Calculated properties

clean molybdenum (110) surface, reaction [C4H10O3P]* + Mo(CO)6 → [C4H10O3P]Mo(CO)5* + CO at a full inhibitor layer of butylphosphonic acid (bound by BuPO3H2 → PC4H10O3* + ½ H2; 5.9 per nm²), lateral cell area: 1.54 nm² by optB88-vdW//r²SCAN+rVV10 (remark: not checked against measurements; from a constrained structure, not a true saddle) -> transition-state level, with the zero of energy at the separated reactants 5.65 eV
adsorbate-free Si(001)-(2x1), band of the symmetric Si-H stretch of SiH2 bonded to C and Ge (one mode per cell) at the reacting site after the step SiH3CH3(g) → SiH2CH3* + H* (at neighbouring atoms of two dimers in one row (bare Si and bare Ge)), lateral cell size 2.4 nm² by r²SCAN+rVV10 (remark: not checked against measurements; this method's intensities are noisy on Si and Ge, and weak ones by twofold or more; the product may have lower forms) -> infrared band strength per cell for out-of-plane polarisation 33 km/mol
isolated neutral As–Kr atom pair, lowest-energy electronic solution found by scalar-relativistic r²SCAN -> HOMO energy at 1.3 Å -3.22 eV, HOMO energy at 1.4 Å -3.33 eV, HOMO energy at 1.5 Å -3.43 eV, HOMO energy at 1.6 Å -3.53 eV, HOMO energy at 1.8 Å -3.71 eV, HOMO energy at 2 Å -3.86 eV
loss of one CH3CH(CH2)CH3 ligand from Al(CH3CH(CH2)CH3)3Br* to form Al(CH3CH(CH2)CH3)2Br* + CH3CH(CH2)CH3* on the Al-terminated Al3Ti(110) facet by optB88-vdW//rev-vdW-DF2 (remark: this method puts whole depositions too far uphill) -> reaction energy for separately adsorbed reactants and products -0.13 eV
polar orthorhombic (Pca21) ZrO2 with Cr on 6.25% of the cation sites and compensating vacancies on 1.56% of the O sites, stress-free, one quasi-random Zr30Cr2O63 cell by DFT (LDA) (remark: not checked against measurements) -> Hill average of the bulk modulus, K_H 216 GPa, shear modulus (Voigt–Reuss–Hill average) 100 GPa
gas-phase dissociative electron attachment e⁻ + AlH(OEt) → AlH⁻ + OEt by r²SCAN-D4//ωB97X-D3(BJ) (remark: not checked against measurements; a structure keeps a stray imaginary mode) -> thermochemical reaction threshold ΔE(0 K) 3.11 eV
InMe3 adsorbed on a free monolayer of h-BN, associative (non-dissociative) adsorption at 0.74 nm⁻² by r²SCAN+rVV10 -> energy cost of deforming the surface to its adsorbed geometry 0.04 eV, E(adsorbate in adsorbed geometry) − E(relaxed free adsorbate) 0.04 eV, interaction energy of the strained adsorbate and surface in the distortion/interaction analysis -0.69 eV, nonlocal vdW term of the adsorption energy -0.33 eV
zinc blende Al0.75Sc0.25N with In on 8.33% of the cation sites, stress-free, one quasi-random Al32Sc12In4N48 cell by r²SCAN+rVV10 -> effective coordination number of aluminum 4.0, mean bond length around Al 1.911 angstrom, effective coordination number of scandium 4.0, mean bond length around Sc 2.069 angstrom, effective coordination number of indium 4.0, mean bond length around In 2.128 angstrom
SiBrI2* → SiBrI* + I* on the Si-terminated tetragonal WSi2(112) surface by harmonic transition-state theory on optB88-vdW//rev-vdW-DF2 (remark: the same calculation in rev-vdW-DF2 missed its lab check on barriers) -> base-10 logarithm of the forward reaction rate constant in s⁻¹ at 200 °C 12.1, base-10 logarithm of the forward reaction rate constant in s⁻¹ at 300 °C 12.1, base-10 logarithm of the forward reaction rate constant in s⁻¹ at 400 °C 12.1, base-10 logarithm of the per-site reverse rate constant in s⁻¹ at 300 °C and unit coverages 7.2
GaN (wurtzite), Ti content 12.5% of cation sites, compensating cation vacancies 4.17% of cation sites, stress-free, Ga40Ti6N48 SQS supercell, one configuration, monodomain by r²SCAN+rVV10 -> clamped-ion contribution to the piezoelectric constant e33 -0.92 C m⁻², ionic contribution to the piezoelectric coefficient e33 1.90 C m⁻², elastic stiffness coefficient C33, clamped-ion contribution 434 GPa
•Ge≡Ge3 defect near the SiO2/Ge(001) interface, 0.7 Å into the Ge from interface 1, total charge 0, reaction: Ge• + H2O → Ge-OH + H by RPBE (remark: one path at one site in one model; a route with other bond changes is lower; the released atom ends up bonded, not free; an end point may not be fully relaxed; more than one step, with one saddle converged; not checked against measurements) -> saddle-point energy relative to the neutral dangling bond and H2O at infinite separation 2.29 eV
rutile SnO2 (P42/mnm), N on O's site, charge 0, spin 1/2, about C2v symmetry, nucleus: O with 3 Sn at 2.05 to 2.08 Å, 3.21 Å from the atom with the most spin, mean of 2 alike by DFT-HSE06 -> ¹⁷O principal hyperfine coupling constant (smallest in magnitude) 1.95 MHz, principal component of A(¹⁷O) with the second-largest magnitude 2.09 MHz, ¹⁷O principal hyperfine coupling constant (largest in magnitude) 2.81 MHz, core spin-polarisation contribution to A_iso(¹⁷O) -0.36 MHz
NH2/NH-terminated β-Si3N4(0001) (6.0 and 6.0 nm⁻², respectively), reaction N-H* + SiMe3(NHSiMe3) → N-SiMe2(NHSiMe3)* + CH4 (first ligand exchange), periodic cell with a 1.50 nm² cross section by transition-state theory on r²SCAN+rVV10 (remark: this method missed its lab check on barriers) -> log10 of the rate constant (s⁻¹) for reaction from the adsorbed state at 100 °C -19.1, log10 of the rate constant (s⁻¹) for reaction from the adsorbed state at 200 °C -12.6, log10 of the rate constant (s⁻¹) for reaction from the adsorbed state at 300 °C -8.4, log10 of the rate constant (s⁻¹) for reaction from the adsorbed state at 400 °C -5.5
bixbyite In2O3 (Ia-3), substitutional vanadium impurity at the indium site, global-minimum configuration found for each charge state by DD-r²SCAN (remark: the supercell may bias an open shell's anisotropy; not checked against measurements) -> biaxial strain coefficient of the defect formation energy ((001) plane, tensile positive), lowest value over all orientations, charge state 0 72 meV/%, (dE_f/dε_∥)_max over orientations, (001) biaxial strain, tension positive, q = 0 77 meV/%, dE_f/dε for uniaxial stress ∥ [110] (ε > 0 in tension, q = 0, min. over orientations) 25 meV/%, strain derivative of the defect formation energy for uniaxial stress along [110] (tensile strain positive), charge state 0, maximum over defect orientations 26 meV/%
second transition state in the aqueous cleavage of the B-O bond of [B(OH)3-OH]⁻ by HF, 3 further explicit waters, etchant at 1 mol/L, dissociative path; at this point: B-F forms by ωB97M-V/SMD//B3LYP-D4 -> IAO charge on the central B atom 0.92 e, q_IAO(leaving O) -0.81 e, Wiberg bond index (WBI) for the incipient B–F bond 0.28
initially bare Si0.5Ge0.5(100), with buckled dimers (p(2×2)), after adsorbing 9.8 F per nm², removal of one surface atom as SiF4(g), lateral cell area of 1.23 nm² by RPBE//r²SCAN+rVV10 (remark: not checked against measurements; a rebuilt layer, which a real surface needn't reach; an upper bound; one random arrangement of the alloy) -> ΔE_rem (minimum over sites found, any ligands supplied by the surface) 0.80 eV
adsorbate-free Ir(111), surface Ir atom (bonded to 9 Ir, and to Cl of the adsorbate; 0.1 Å above the adsorbate-free surface's top heavy atom; one of 2 alike) beside intact adsorbed AlCl3, adsorbed at an areal density of 0.98/nm² by r²SCAN+rVV10 -> smallest bonded Ir–Ir distance 2.70 angstrom, longest Ir-Ir bond distance 2.79 angstrom, interatomic distance of the Ir-Cl bond (substrate to adsorbate) 2.46 angstrom
gas-phase electron-impact dissociative ionization e + CH2FCN → CH2CN⁺ + F + 2e, parent molecule: fluoroacetonitrile by B2GP-PLYP-D3(BJ)//ωB97X-D3(BJ) (remark: this method's mean absolute error is over its lab check's limit) -> thermochemical reaction threshold ΔE(0 K) 14.34 eV
SiI3 on Si-terminated C54-TiSi2(111) by rev-vdW-DF2 (remark: this method missed its lab check) -> formation energy E_f with respect to gaseous HI, SiH4 and H2 -3.43 eV
one N atom replacing one O atom in amorphous In-Ga-Zn oxide (In:Ga:Zn atomic ratio 1:4:1), O site originally coordinated by three Ga at 1.85, 1.90 and 2.13 Å and one Zn at 2.20 Å by DFT-r2SCAN (remark: a learned potential made the glass; not checked against measurements, and a related check on crystals missed; one site in one model) -> V_O filling energy per ½N2 (charge 0 vacant, -1 occupied, ε_F at the CBM, negative if energy is released) -0.07 eV, V_O filling energy per ½N2 (charge +2 vacant, -1 occupied, ε_F at the CBM, negative if energy is released) 0.14 eV
amorphous In-Ga-Zn oxide (In:Ga:Zn = 2:1:2), O atom (bonded to 3 In; 2.99 Å from the defect) at interstitial H (charge -1; as H on metal; nearest metals Zn at 1.7 Å, In at 1.8 Å, In at 2.4 Å, In at 3.1 Å and Zn at 3.6 Å) by LAK on r²SCAN geometries (remark: such values missed their lab check; a learned potential made the glass; usually not the lowest form at this charge) -> ¹⁷O quadrupole coupling C_Q (eQV_zz/h) 4.87 MHz
TiN(111) terminated by a full O overlayer where the next N plane would sit, with one H per three O, reaction OH* + EtOH → OEt* + H2O (EtOH = ethanol), lateral cell area: 0.93 nm² by rev-vdW-DF2//r²SCAN+rVV10 (remark: not checked against measurements) -> E(adsorbed products) − E(separated reactants) -0.90 eV, ΔE_rxn (separated reactants → separated products) -0.30 eV, desorption energy E_des of the gas-phase product 0.60 eV
reaction Ru(EtCp)2* → Ru(EtCp)* + (EtCp)* on Ru(0001) precovered with 5.0 O per nm², simulation cell of 1.59 nm² in the surface plane by harmonic transition-state theory on r²SCAN+rVV10//rev-vdW-DF2 (remark: the same calculation in rev-vdW-DF2 missed its lab check on clean surfaces' barriers; a lower path, on which other bonds change too, may exist; the path may rise further; any barrier to entering the layer is left out; only an estimate, as no saddle converged; may be too fast, as any rise to the separated fragments isn't counted) -> decadic logarithm of the reactive sticking coefficient at 300 °C in the absence of blocking by the layer -3.8
ligand dissociation (Ti(CH3CH(CH2)CH3)Br3* → TiBr3* + CH3CH(CH2)CH3*) on the Al termination of γ-TiAl(110) by harmonic transition-state theory on r²SCAN+rVV10//rev-vdW-DF2 (remark: the same calculation in rev-vdW-DF2 missed its lab check on barriers; the energy of spin polarization is rev-vdW-DF2's; the slab's lower magnetic state isn't used) -> base-10 logarithm of the per-site reverse rate constant in s⁻¹ at 300 °C and unit coverages 10.2